formula & method & remark & thermodynamic threshold energy at 0 K [eV] \\
\hline
dissociative ionization of gaseous SiH2(C2H4) to SiH2⁺ + C2H4 + 2e⁻ by electron impact & r2SCAN-D4//ωB97X-D3(BJ) & not checked against measurements & 11.07 \\
gas-phase dissociative electron attachment e⁻ + AlMePh → AlPh⁻ + CH3 & B2GP-PLYP-D3(BJ)//ωB97X-D3(BJ) & not checked against measurements & 1.64 \\